Simulation summary

crystal, space group, method, G_VRH [GPa], Hill Young's modulus E_H [GPa], second-order elastic constant C11 [GPa], second-order elastic constant C12 [GPa], second-order elastic constant C13 [GPa], second-order elastic constant C33 [GPa]
KInTe2, #140, PET-OMat-S (machine-learned potential), 7.50, 19.38, 24.43, 13.25, 4.84, 45.94